We ran hybrid DFT (HSE06) on Li substituting for Ga (site 2 of 3) in Ca2Zn3Ga4Si in C222 (1 in 12) and found that its substitution energy is 0.29 eV.

We ran DFT (r2SCAN) on Zr substituting for Ca in SrCaSi4 in I-4m2 (1 in 5) and found that its substitution energy is 0.72 eV.

When S substituting for Br (S_Br) (site 2 of 5) in CsHf2Br9 in P2/c, #13 (1 of 36 replaced) is calculated with SOGGA (remark: doubtful: it includes the strain energy of another functional's geometry), the substitution energy is 2.50 eV.

When Sn substituting for Ge (Sn_Ge) in dinickel germanide in P63/mmc, #194 (1 of 12 replaced) is calculated with DFT (LDA) (remark: doubtful: it includes the strain energy of another functional's geometry), the substitution energy is 0.81 eV.

We ran MACE-MPA-0 (machine-learned potential) on As substituting for Ge in Sr4GeTeI2 in P2/m (1 in 4) and found that its substitution energy is -1.36 eV.

When Bi substituting for Sr (Bi_Sr) in BaSr2AlO4F in I4/mcm, #140 (1 of 8 replaced) is calculated with hybrid DFT (HSE06), the substitution energy is 6.32 eV.

When Ir substituting for Ti in Ti3Al in P63/mmc (1 in 18) is calculated with BEEF-vdW, the substitution energy is -0.88 eV.

When Sn substituting for Ga in Sc6InGa in P4/mmm (1 in 4) is calculated with hybrid DFT (HSE06) (remark: doubtful: it includes the strain energy of another functional's geometry), the substitution energy is -0.41 eV.

We ran DFT-PBEsol on Sr substituting for Ba (Sr_Ba) in Ba2Mg17 in R-3m, #166 (1 of 4 replaced) and found that its substitution energy is 0.22 eV.

We ran rVV10 on Br substituting for Te (Br_Te) in ordered GaTe0.25Se0.75 in Pmn21, #31 (1 of 4 replaced) (remark: doubtful) and found that its substitution energy is -0.26 eV.

We ran DFT (r2SCAN) on Si substituting for Ga (Si_Ga) (site 1 of 2) in MnRu4FeGa2 in P4/mmm, #123 (1 of 8 replaced) and found that its substitution energy is -1.05 eV.

When Mo substituting for W (Mo_W) in Nb6WRh in Pm-3, #200 (1 of 4 replaced) is calculated with r²SCAN+rVV10, the substitution energy is -0.06 eV.

When Cd substituting for Cu (next to 2 Co, 6 Cu and 6 Ti) in Ti4CoCu3 in P4mm (1 in 12) is calculated with SG4 (remark: doubtful: it includes the strain energy of another functional's geometry), the substitution energy is 0.54 eV.

We ran vdW-DF3-opt2 on Si substituting for In (site 3 of 3) in Pt3In2 in P63/mmc (1 in 16) (remark: doubtful: it includes the strain energy of another functional's geometry) and found that its substitution energy is 0.00 eV.

When Bi substituting for Zn (Bi_Zn) in silver tetraiodozincate in Pmn21, #31 (1 of 4 replaced) is calculated with r²SCAN+rVV10, the substitution energy is 1.87 eV.

We ran SG4 on Si substituting for P (Si_P) (site 2 of 3) in In3Ga4P3As4 in Cm, #8 (1 of 9 replaced) (remark: doubtful) and found that its substitution energy is 1.55 eV.

We ran r²SCAN+SOC on Cl substituting for Se (Cl_Se) (next to 1 Ge, 3 Li and 2 Zr) in Li2GeZrSe4 in P2/m, #10 (1 of 16 replaced) (remark: doubtful: it includes the strain energy of another functional's geometry) and found that its substitution energy is -0.35 eV.

We ran DFT (r2SCAN) on Fe substituting for Co (Fe_Co) (site 2 of 4) in Mn3Co7Pt2 in Pm, #6 (1 of 14 replaced) (remark: doubtful: it includes the strain energy of another functional's geometry) and found that its substitution energy is 0.17 eV.

When Hf substituting for Zr (Hf_Zr) in ZrTiPd2Cu2In2 in P-4m2, #115 (1 of 4 replaced) is calculated with DFT (r2SCAN), the substitution energy is 0.20 eV.

When W substituting for Sn (W_Sn) in 1T-tin diselenide (1 of 9 replaced) is calculated with hybrid DFT (HSE06) (remark: doubtful: it includes the strain energy of another functional's geometry), the substitution energy is 1.26 eV.

We ran DFT (LDA) on S substituting for N (S_N) in filled beta-Mn-type Mo3Ni2N (1 of 4 replaced) (remark: doubtful: it includes the strain energy of another functional's geometry) and found that its substitution energy is 3.28 eV.

When Ge substituting for Ga in CsGaS3 in P21/c (1 in 8) is calculated with DFT-PBEsol, the substitution energy is 1.87 eV.

We ran DFT (LDA) on Br substituting for Ge in hexagonal-diamond Ge in P63/mmc (1 in 48) (remark: doubtful: it includes the strain energy of another functional's geometry) and found that its substitution energy is 1.78 eV.

We ran DFT (LDA) on Ta substituting for Nb in Nb2In in I4/mmm (1 in 18) (remark: doubtful: it includes the strain energy of another functional's geometry) and found that its substitution energy is 0.12 eV.